With GGA-PBEsol, we obtain for BaPtP (P213) (+3% uniaxial strain along [111], other dimensions held) an electronic density of states near the Fermi level (within about 0.4 eV) of 0.412 states/eV per atom, an E(ε) − E(0) of 8.570 meV/atom and a longitudinal stress in uniaxial tension (+) or compression (−) of 3.987 GPa.

Calculations on Ta2WMoS8 (Cm) (+0.8% biaxial strain in the (001) plane) with r²SCAN+D3(BJ) yield an electronic density of states near the Fermi level (within about 0.4 eV) of 0.369 states/eV per atom, an E(ε) − E(0) of 0.954 meV/atom and a ⟨σ_∥⟩ (tension positive) of 1.024 GPa.

With GGA-PBEsol, we obtain for Nb2WRuO8 (Pmmm) an electronic density of states near the Fermi level (within about 0.4 eV) of 0.439 states/eV per atom.

With r²SCAN, we obtain for MnB4 (Immm) (spins ferromagnetic) an electronic density of states near the Fermi level (within about 0.4 eV) of 0.103 states/eV per atom, a spin polarisation in the vicinity of the Fermi level of -17.60 % and a max. atomic spin moment m_s of 0.703 μ_B.

With optB86b-vdW, we obtain for TaWN2 (Pmm2) (Pmm2 order with 33% unlike pairs) an electronic density of states near the Fermi level (within about 0.4 eV) of 0.378 states/eV per atom.

With GGA-PBE, we obtain for TeSeO6 (Pmma) (on the lattice of WSeO6) (remark: doubtful) an electronic density of states near the Fermi level (within about 0.4 eV) of 0.445 states/eV per atom.

With WC, we obtain for CsGa7 (R-3m) (+2% uniaxial strain along [0001], other dimensions held) an electronic density of states near the Fermi level (within about 0.4 eV) of 0.209 states/eV per atom.

With revTPSS, we obtain for WMoN2 (P3m1) (P3m1 order with 12% unlike pairs) an electronic density of states near the Fermi level (within about 0.4 eV) of 0.370 states/eV per atom.

With vdW-DF-C09, we obtain for Ru2PdNi2Si10 (R3m) an electronic density of states near the Fermi level (within about 0.4 eV) of 0.323 states/eV per atom.

With PW91, we obtain for ZrTi9Ge6 (Amm2) an electronic density of states near the Fermi level (within about 0.4 eV) of 0.717 states/eV per atom.

With PBE+D3(BJ), we obtain for W2V2S7Se (Pm) (on the lattice of W2Mo2S7Se) an electronic density of states near the Fermi level (within about 0.4 eV) of 0.453 states/eV per atom.

Calculations on NaMo6Se8 (R-3) (+3% biaxial strain in the (10-10) plane) with GFN1-xTB (tight binding) yield an electronic density of states near the Fermi level (within about 0.4 eV) of 0.906 states/eV per atom, an E(ε) − E(0) of 11.02 meV/atom and a ⟨σ_∥⟩ (tension positive) of 2.742 GPa.

Calculations on Nb5MoN6 (Amm2) (+2% uniaxial strain along [010]) with DFT-LDA yield an electronic density of states near the Fermi level (within about 0.4 eV) of 0.247 states/eV per atom.

Calculations on SrPb3 (Pm-3m) with SCAN yield an electronic density of states near the Fermi level (within about 0.4 eV) of 0.460 states/eV per atom.

Calculations on TaCuAl10 (R-3) (+2% uniaxial strain along [0001]) with DFT-LDA yield an electronic density of states near the Fermi level (within about 0.4 eV) of 0.447 states/eV per atom.

With GGA-PBE, we obtain for Co2Ni2SiGe (Pm) an electronic density of states near the Fermi level (within about 0.4 eV) of 0.741 states/eV per atom, a spin polarisation in the vicinity of the Fermi level of -22.81 % and a max. atomic spin moment m_s of 0.594 μ_B.

With r²SCAN+D3(BJ)-ATM+SOC, we obtain for ScB5N6 (P3m1) (on the lattice of AlB5N6) (remark: doubtful) an electronic density of states near the Fermi level (within about 0.4 eV) of 0.100 states/eV per atom.

Calculations on Fe3CoNi8 (Pmmm) with GGA-PBEsol yield an electronic density of states near the Fermi level (within about 0.4 eV) of 0.839 states/eV per atom, a spin polarisation in the vicinity of the Fermi level of -54.01 % and a max. atomic spin moment m_s of 2.803 μ_B.

With r²SCAN, we obtain for MnGa4 (Im-3m) (remark: doubtful) an electronic density of states near the Fermi level (within about 0.4 eV) of 0.238 states/eV per atom.

With WC, we obtain for Be12V (I4/mmm) an electronic density of states near the Fermi level (within about 0.4 eV) of 0.229 states/eV per atom, a spin polarisation in the vicinity of the Fermi level of -1.10 % and a max. atomic spin moment m_s of 0.365 μ_B.

With GGA-PBE, we obtain for MoSi7C8 (R3m) (at 4 GPa) an electronic density of states near the Fermi level (within about 0.4 eV) of 0.143 states/eV per atom.

With SCAN, we obtain for Ni4SiGe3 (Pmn21) (-3% uniaxial strain along [001]) an electronic density of states near the Fermi level (within about 0.4 eV) of 0.270 states/eV per atom.

With DFT-LDA, we obtain for WMo2VS8 (Imm2) (-2.4% biaxial strain in the (010) plane) an electronic density of states near the Fermi level (within about 0.4 eV) of 0.281 states/eV per atom, an E(ε) − E(0) of 18.43 meV/atom and a ⟨σ_∥⟩ (tension positive) of -7.705 GPa.

With GGA-PBEsol, we obtain for Au2Ni2Pd2InGe (P3m1) (at 3 GPa) (remark: doubtful) an electronic density of states near the Fermi level (within about 0.4 eV) of 0.765 states/eV per atom.